r2SCAN predicts that MgHg2Te3 [Imm2] has a lowest optical phonon at the zone centre (negative if imaginary) of 22.18 cm⁻¹.
PET-OMat-S (machine-learned potential) predicts that Mn$_{2}$CoZnC [P4/mmm, tetragonal] has a lowest optical phonon at the zone centre (negative if imaginary) of 157.1 cm⁻¹.
MACE-MPA-0 (machine-learned potential) predicts that NaLaHf$_{2}$O$_{6}$ [P4/mmm, tetragonal] has a lowest optical phonon at the zone centre (negative if imaginary) of -71.83 cm⁻¹.
SevenNet-0 (machine-learned potential) predicts that Mg2TiNbIr2Zn2 [P-4m2] has a lowest optical phonon at the zone centre (negative if imaginary) of -54.32 cm⁻¹.
PET-OMAD-S (machine-learned potential) predicts that MoRh2Al5 [Cm] has a lowest optical phonon at the zone centre (negative if imaginary) of 71.95 cm⁻¹.
BLYP+D3 gives LiC2S2 [C2/m] a lowest optical phonon at the zone centre (negative if imaginary) of 62.43 cm⁻¹.
PBEsol predicts that Pd2PTe3 [P-3m1] has a lowest optical phonon at the zone centre (negative if imaginary) of 69.74 cm⁻¹.
PBEsol predicts that Rh6ZnPt [Cmmm] has a lowest optical phonon at the zone centre (negative if imaginary) of 116.2 cm⁻¹.